Computed values

With AMSET without the carriers' screening of phonons (r²SCAN's bands fitted to HSE06's, without spin-orbit coupling), we obtain for SbSiTe3 (#148) (temperature: 600, bands: hse06, carriers: electrons, doping: 19) a relative contribution of polar optical phonons to electron scattering in the pure crystal at 600 K of 91 %, a Fröhlich scattering rate for electrons in the pristine material at 600 K of 60.2 per ps, an electron conductivity σn at 600 K (10¹⁹ electrons/cm³, AMSET) of 152 S/cm and a thermoelectric power from AMSET for 10¹⁹ electrons/cm³ at 600 K of -234 μV/K.
With HSE06, we obtain for TiSn8GeO20 (#35) a ΔEf of -1.8 eV per atom.
Calculations on AgMg2InTe4 (#121) with evGW0 yield a theoretical energy gap of 2.5 eV.
With Meep, on r²SCAN+rVV10, we obtain for Tl3Pb4Bi (Pmna) a dense-line contrast of the mask of 94.6 % and a two-pitch best-focus delta of the mask of 20.2 nm.
With r²SCAN, we obtain for Nb4NiGe(112) (#124) (NM calculation) a workfunction of 4.1 eV.
With r²SCAN+rVV10 with the gap of HSE06, with independent particles, we obtain for In4Se3 (Pnnm) a largest principal refractive index in the long-wavelength limit of 3.83 and an oscillator energy in the single-oscillator model of refractive index dispersion of 1.8 eV.
With Boltzmann equation in r²SCAN+rVV10, we obtain for NbI2Br2 (#71) a relative coherence contribution to the lattice thermal conductivity at 300 K (BTE, r2SCAN) of 5.56 %, a lattice thermal conductivity anisotropy ratio κ_max/κ_min at 300 K (BTE, r2SCAN) of 5.43, a lattice thermal conductivity along the least conductive direction at 300 K (BTE, r2SCAN) of 0.48 W/m-K, an average phonon broadening relative to mode frequency at 300 K from the BTE with the r2SCAN functional of 2.15 % and a mean κ_lat at T = 300 K obtained by solving the phonon Boltzmann equation with r2SCAN force constants of 1.25 W/m-K.
Calculations on Y4Al4O11 (P1) with derived from AMSET without the carriers' screening of phonons (r²SCAN's bands fitted to HSE06's, with spin-orbit coupling), and from the phonons' Boltzmann equation (r²SCAN) yield a dimensionless figure of merit at 900 K, optimised over electron concentration, with the phonon thermal conductivity scaled from 300 K of 0.0404.
With r²SCAN+rVV10, we obtain for Ga4SnSb2Te (#121) a volume per atom of 29 Å^3/atom.
With r²SCAN, we obtain for Ba2CoTeO6 (#164) a theoretical density of 6.66 g/cm3 and a cohesive energy Ec of 4.93 eV per atom.
Calculations on La2MgFeO6 (#12) with r²SCAN yield a highest magnetic moment on any atom of 3.09 μB and a saturation magnetic polarisation Js of 0.00 T.
With r²SCAN, we obtain for Ga2SiS (#122) a maximum directional lattice thermal conductivity at 300 K from the Boltzmann transport equation with r2SCAN of 13.41 W/m-K.
With HSE06, we obtain for Gd2MoO6 (#15) (remark: without scattering by spins) a 300 K lattice thermal conductivity (LTC) along a from the Peierls–Boltzmann equation using HSE06 of 2.08 W/m-K, a bb component of the lattice thermal conductivity tensor at 300 K (BTE with HSE06 force constants) of 2.00 W/m-K, a κL along c at 300 K (HSE06, phonon BTE) of 2.66 W/m-K, an isotopically pure mean κL at 300 K (HSE06, BTE) of 2.26 W/m-K and a lattice thermal conductivity along the most conductive direction at 300 K from the Boltzmann transport equation with HSE06 of 2.69 W/m-K.
Calculations on KAg3In2 (Cmcm) with r²SCAN yield a bulk modulus K of 40 GPa.
Calculations on ordered ZnTe0.5Se0.5 (#160) with HSE06+D3 yield a theoretical Eg^dir of 1.58 eV, a theoretical Eg^SOC of 1.29 eV, a theoretical density of 5.64 g/cm3 and an energy above the convex hull of competing phases of 30 meV/atom. When ZnTe0.5Se0.5 (alloy, F-43m) is measured, the band gap is 2.3 eV and the band gap is 2.12 eV.
With r²SCAN+rVV10, we obtain for Zn2GeTe4 (#121) a theoretical density of 5.59 g/cm3, an energy above the convex hull of competing phases of 17 meV/atom and a cohesive energy Ec of 2.78 eV per atom.
Calculations on Ag2CdSnTe3Se (Cm) with r²SCAN+rVV10 yield a ΔEf of -0.3 eV per atom.
With r²SCAN with the gap of HSE06, with independent particles, we obtain for Zn2VO4 (#91) an imaginary part of the film's refractive index at 248 nm of 0.53 and a film n at 248 nm of 2.57.
With r²SCAN, we obtain for Sc2S3 (#71) a volume per atom of 22 Å^3/atom.
Calculations on chalcopyrite ZnSnAs2 (I-42d) (temperature: 300) with r²SCAN yield a maximum directional lattice thermal conductivity at 300 K from the Boltzmann transport equation with r2SCAN of 18.06 W/m-K, an isotropic average of the lattice thermal conductivity tensor at 300 K without isotopic disorder (phonon Boltzmann equation, r2SCAN meta-GGA) of 17.76 W/m-K, a four-phonon contribution to the total scattering rate of heat-carrying phonons at 300 K (BTE, r2SCAN) of 10.5 %, a Λ50 at 300 K (phonon BTE, r2SCAN) of 238.2 nm, a lattice thermal conductivity along the a axis at 300 K from the Boltzmann transport equation with r2SCAN of 16.96 W/m-K and a lattice thermal conductivity along the b axis at 300 K (BTE, r2SCAN) of 16.96 W/m-K. Experimentally, it has a thermal conductivity of 15 W/(m K) (chalcopyrite, 300 K).
Calculations on Ag2AlBS4 (#82) with perturbation theory (r²SCAN) yield an electronic dielectric constant supplied to AMSET of 6.1.
With r²SCAN+rVV10, we obtain for Li3VSe4 (P-43m) a volume per atom of 28 Å^3/atom.
With r²SCAN+rVV10, we obtain for CaPb3Te4 (#166) an effective electron mass mn* in the direction of lowest mass of 0.20 m₀, a heaviest principal electron mass of 1.07 m₀, an energy separation to the next conduction band at the CBM of 0.39 eV, a smallest splitting between the lowest and next conduction bands near the conduction band minimum of 0.32 eV, an energy of the lowest opposite-spin conduction state above the conduction band minimum of 0.00 eV and an effective hole mass mh* along the direction of smallest mass of 0.15 m₀.
Calculations on Fe3Co4Ga (#123) with r²SCAN+DMFT at 600 K with a fixed double counting, paramagnetic, from the conductivity under 0.5 eV yield a plasma energy from the DMFT conductivity integrated up to 0.5 eV of 4.13 eV.
With r²SCAN, we obtain for ordered IrBr0.5Cl2.5 (#8) a ΔEf of -0.7 eV per atom.
With Boltzmann equation in r²SCAN, with Cu's mass set to 107.9, we obtain for CuZn2GaTe4 (#121) (temperature: 300, mass of: Cu, mass: 107.9) a relative coherence contribution to the lattice thermal conductivity at 300 K (BTE, r2SCAN, one element's mass changed) of 1.16 %, a Γ_4ph/Γ_total of heat-carrying phonons at 300 K (r2SCAN, BTE, mass of one element changed) of 14.0 %, a phonon MFP at 50% κL accumulation at 300 K from the r2SCAN BTE with the atomic mass of one element modified of 189.5 nm, a lattice thermal conductivity along the a axis at 300 K from the Boltzmann transport equation in r2SCAN with the atomic mass of one element changed of 8.76 W/m-K, a κl,b (300 K, BTE, r2SCAN, mass substitution on one element) of 8.76 W/m-K and a c-axis lattice thermal conductivity at 300 K from the Boltzmann transport equation in r2SCAN with the atomic mass of one element altered of 8.97 W/m-K.
Calculations on the (111) surface of Ba2YIrO6 (Fm-3m) with r²SCAN yield a workfunction of 1.6 eV.
With r²SCAN+rVV10, we obtain for InGa2Sb3 (#9) a theoretical density of 5.65 g/cm3, an energy above the convex hull of competing phases of 7 meV/atom and a cohesive energy Ec of 3.05 eV per atom.
With r²SCAN+rVV10, we obtain for TlAgHgSe3(31-2) (#8) a surface formation energy of 0.3 J/m².
Calculations on ZrCu3 (#59) with r²SCAN yield a theoretical energy gap of 0.0 eV.
With r²SCAN, of the electrons alone, at long wavelengths, we obtain for MgSiAsP (I212121) a linear birefringence of 0.064 and an index of refraction of 2.861.
Calculations on MgB (R-3m) with r²SCAN+rVV10 yield a theoretical density of 2.32 g/cm3, an energy above the convex hull of competing phases of 14 meV/atom, a cohesive energy Ec of 4.18 eV per atom and a DOS at the Fermi level of 0.23 per eV per atom.